Calculations on ordered HgSe$_{0.4}$Te$_{0.6}$ (space group #71) with PBEsol yield a density of states within about 0.2 eV of the Fermi level of 0.547 states/eV per atom.
With r²SCAN+D3(BJ)+SOC, we obtain for Hf$_2$S$_2$Se$_4$V (space group #164) (-1.6% axial strain in the [0001] direction) a density of states within about 0.2 eV of the Fermi level of 0.249 states/eV per atom, a largest spin moment on one atom of 1.455 μB and a largest orbital moment on one atom, in size of 0.035 μB.
Calculations on AsLa$_4$Te$_2$Ti (space group #10) with mBEEF yield a density of states within about 0.2 eV of the Fermi level of 0.480 states/eV per atom, a spin polarisation near the Fermi level of 2.64 % and a largest spin moment on one atom of 2.143 μB.
Calculations on Te$_4$Ti$_3$ (space group #12) (using the Ga$_3$Te$_4$ cell parameters) with r²SCAN yield a density of states within about 0.2 eV of the Fermi level of 0.508 states/eV per atom, a spin polarisation near the Fermi level of 98.59 % and a largest spin moment on one atom of 1.366 μB.
With r²SCAN, we obtain for Au$_2$YZn$_5$ (space group #71) ((001) biaxial strain, ε = +0.75%) a density of states within about 0.2 eV of the Fermi level of 0.349 states/eV per atom, an energy relative to the unstrained cell of 0.712 meV/atom and a mean in-plane stress, positive in tension of 0.763 GPa.
Calculations on C$_2$Si$_2$Y$_3$ (space group #139) (using the U$_3$Si$_2$C$_2$ cell parameters) with r²SCAN yield a density of states within about 0.2 eV of the Fermi level of 0.573 states/eV per atom.
With optB88-vdW, we obtain for Se$_6$Ti$_2$V (space group #12) (using the Mo$_2$VSe$_6$ cell parameters) (remark: doubtful: a missing or small moment may come from starting with too little spin, or none) a density of states within about 0.2 eV of the Fermi level of 0.618 states/eV per atom.
Calculations on Co$_2$CuSn$_4$ (space group #12) with r²SCAN+rVV10 yield a density of states within about 0.2 eV of the Fermi level of 0.665 states/eV per atom.
Calculations on MoTi$_2$Zn$_2$Zr (space group #65) (+3% axial strain in the [001] direction) with HSE06 yield a density of states within about 0.2 eV of the Fermi level of 0.728 states/eV per atom, an energy relative to the unstrained cell of 4.449 meV/atom and a uniaxial stress, positive in tension of 2.365 GPa.
With r²SCAN, we obtain for MnP-type AsMo (+2% biaxial (001) strain at constant perpendicular cell length) a density of states within about 0.2 eV of the Fermi level of 0.596 states/eV per atom, an energy relative to the unstrained cell of 13.99 meV/atom and a mean in-plane stress, positive in tension of 6.410 GPa.
With vdW-DF-C09, we obtain for Ag$_3$CuSe$_2$ (space group #155) ((11$\bar{2}$0) biaxial strain, ε = -1%) a density of states within about 0.2 eV of the Fermi level of 0.055 states/eV per atom, an energy relative to the unstrained cell of 0.817 meV/atom and a mean in-plane stress, positive in tension of -0.671 GPa.
Calculations on Zr3GeO (space group Cmcm) with r²SCAN yield a density of states within about 0.2 eV of the Fermi level of 0.348 states/eV per atom.
With r²SCAN, we obtain for LaGaPBi (space group C2221) (remark: doubtful) a density of states within about 0.2 eV of the Fermi level of 0.032 states/eV per atom.
Calculations on CoCuNiTi (space group #216) with r²SCAN (remark: doubtful: a missing or small moment may come from starting with too little spin, or none) yield a density of states within about 0.2 eV of the Fermi level of 0.849 states/eV per atom and a mean Fermi velocity of 2.100 10⁵ m/s.
With rMS-RPBEl, we obtain for AsW (space group #109) a density of states within about 0.2 eV of the Fermi level of 0.625 states/eV per atom and a mean Fermi velocity of 4.186 10⁵ m/s.
Calculations on GeNbO$_4$ (space group #65) with HSE06 yield a density of states within about 0.2 eV of the Fermi level of 0.072 states/eV per atom.
With AM05, we obtain for AlPt$_3$ (space group #221) ((111) biaxial strain, ε = -2%) a density of states within about 0.2 eV of the Fermi level of 0.655 states/eV per atom and a mean Fermi velocity of 3.907 10⁵ m/s.
With HSE03+SOC, we obtain for Ge$_2$Hf$_3$ (space group #127) (+2.25% [001]/[110] shear strain) a density of states within about 0.2 eV of the Fermi level of 0.542 states/eV per atom.
Calculations on HfMoTa$_4$ (space group #38) with r²SCAN yield a density of states within about 0.2 eV of the Fermi level of 1.254 states/eV per atom.
Calculations on Ca$_8$Co (space group #225) (+1.5% [110] uniaxial strain, lateral dimensions fixed) with vdW-DF-C09 (remark: doubtful) yield a density of states within about 0.2 eV of the Fermi level of 0.687 states/eV per atom.
With PBEsol, we obtain for Ag$_3$Al$_2$Cu (space group #38) a density of states within about 0.2 eV of the Fermi level of 0.261 states/eV per atom.
Calculations on Fe$_2$HfSn$_3$ (space group #65) with PBEsol yield a density of states within about 0.2 eV of the Fermi level of 0.736 states/eV per atom.
Calculations on Al$_5$SnSr$_4$ (space group #38) with HSE06 yield a density of states within about 0.2 eV of the Fermi level of 0.317 states/eV per atom.
With PBEsol+SOC, we obtain for LiNi$_4$Sc (space group #216) a density of states within about 0.2 eV of the Fermi level of 0.896 states/eV per atom.
Calculations on bcc Al (5 GPa) with GW (G₀W₀@PBEsol) yield a density of states within about 0.2 eV of the Fermi level of 0.392 states/eV per atom and a mean Fermi velocity of 16.01 10⁵ m/s.
With LDA, we obtain for SeTi (space group #62) (+1.6% axial strain in the [001] direction) a density of states within about 0.2 eV of the Fermi level of 0.597 states/eV per atom.
Calculations on Fe$_3$HoZn$_2$ (space group #191) with MVS yield a density of states within about 0.2 eV of the Fermi level of 0.769 states/eV per atom, a spin polarisation near the Fermi level of -54.54 % and a largest spin moment on one atom of 3.711 μB.
With PBEsol, we obtain for Ag$_2$Al$_4$Cu (space group #160) ((0001) biaxial strain, ε = -2%) (remark: doubtful) a density of states within about 0.2 eV of the Fermi level of 0.285 states/eV per atom.
Calculations on BaCdPt (space group #129) ((001) biaxial strain, ε = +1.2%) with AM05 yield a density of states within about 0.2 eV of the Fermi level of 0.311 states/eV per atom.
With HSE06, we obtain for AuLuSi (space group #187) (+0.75% axial strain in the [0001] direction) a density of states within about 0.2 eV of the Fermi level of 0.176 states/eV per atom.
Calculations on CoCu$_4$Nb (space group #216) ((001) biaxial strain, ε = -1.5%) with r²SCAN+rVV10 (remark: doubtful: the average over energy may be far from the value at the Fermi level itself, and can even change the other way) yield a density of states within about 0.2 eV of the Fermi level of 0.370 states/eV per atom.
Calculations on Ga$_5$Hf$_3$ (space group #47) with LDA yield a density of states within about 0.2 eV of the Fermi level of 0.472 states/eV per atom.